Calculated properties

Mg on Si's site next to Si on C's site in 4H-SiC (P63mc) (on the quasi-cubic site of C and the quasi-cubic site of Si, net spin 1 μB at charge +1 and 0 μB at charge 0, in a metastable form at charge +1) was studied in r2SCAN (remark: one charge is never the lowest (negative U); such barriers missed their lab check, and real ones can be far lower), where its hole capture barrier from Marcus theory (initial charge state 0) equals 0.00 eV.